{"formula": "CsCdMoF6", "sg": "Imma", "xc": "HSE06", "computed smallest direct band-gap energy Eg,dir [eV]": 3.35}
{"formula": "vanadium oxytrifluoride", "sg": "P41", "xc": "HSE06", "computed smallest direct band-gap energy Eg,dir [eV]": 5.14, "computed band-gap energy (incl. SOC) [eV]": 5.14}
{"formula": "Ba2OsN4", "sg": "P21/m", "xc": "HSE06", "computed smallest direct band-gap energy Eg,dir [eV]": 3.18, "computed band-gap energy (incl. SOC) [eV]": 3.11, "computed smallest direct gap including spin–orbit coupling (SOC) [eV]": 3.19}
{"formula": "LiSb4F13", "sg": "I-4", "xc": "HSE06", "computed smallest direct band-gap energy Eg,dir [eV]": 6.21, "computed band-gap energy (incl. SOC) [eV]": 6.02, "computed smallest direct gap including spin–orbit coupling (SOC) [eV]": 6.15}
{"formula": "C2H8Hg3NSb3Se8", "sg": "Aem2", "xc": "HSE06", "computed smallest direct band-gap energy Eg,dir [eV]": 2.47, "computed band-gap energy (incl. SOC) [eV]": 2.39, "computed smallest direct gap including spin–orbit coupling (SOC) [eV]": 2.39}
{"formula": "AgPd(CO3)2", "sg": "P-1", "xc": "HSE06", "computed smallest direct band-gap energy Eg,dir [eV]": 1.89}
{"formula": "NaCSO3Cl3·H2O", "sg": "P21/c", "xc": "HSE06", "computed smallest direct band-gap energy Eg,dir [eV]": 6.40, "computed band-gap energy (incl. SOC) [eV]": 6.28}
{"formula": "K3As2Br9", "sg": "P-3m1", "xc": "r2SCAN+rVV10", "computed smallest direct band-gap energy Eg,dir [eV]": 1.98}
{"formula": "MnH2I2", "sg": "C2/m", "xc": "HSE06", "computed smallest direct band-gap energy Eg,dir [eV]": 4.07, "computed band-gap energy (incl. SOC) [eV]": 2.95}
{"formula": "NaCuZrTe3", "sg": "Pnma", "xc": "r2SCAN+rVV10", "computed smallest direct band-gap energy Eg,dir [eV]": 0.17, "computed band-gap energy (incl. SOC) [eV]": 0.00}
{"formula": "FrBa2Nb3O10", "sg": "P4/mmm", "xc": "r2SCAN", "computed smallest direct band-gap energy Eg,dir [eV]": 2.29, "computed band-gap energy (incl. SOC) [eV]": 1.87, "computed smallest direct gap including spin–orbit coupling (SOC) [eV]": 2.23}
{"formula": "KBiPdCl6", "sg": "P312", "xc": "HSE06", "computed smallest direct band-gap energy Eg,dir [eV]": 2.75}
{"formula": "Cu3CdCl8", "sg": "C2/m", "xc": "HSE06", "computed smallest direct band-gap energy Eg,dir [eV]": 2.55}
{"formula": "NH4SbF6", "sg": "C2/c", "xc": "HSE06", "computed smallest direct band-gap energy Eg,dir [eV]": 7.69, "computed band-gap energy (incl. SOC) [eV]": 7.67, "computed smallest direct gap including spin–orbit coupling (SOC) [eV]": 7.68}
{"formula": "selenium disulfide", "sg": "P1", "xc": "HSE06", "computed smallest direct band-gap energy Eg,dir [eV]": 3.02, "computed band-gap energy (incl. SOC) [eV]": 2.41}
{"formula": "magnesium sulfate", "sg": "Cmcm", "xc": "GW (G0W0@r2SCAN)", "computed smallest direct band-gap energy Eg,dir [eV]": 9.80, "Z(VBM)": 0.82, "quasiparticle residue at the bottom of the conduction band": 0.87}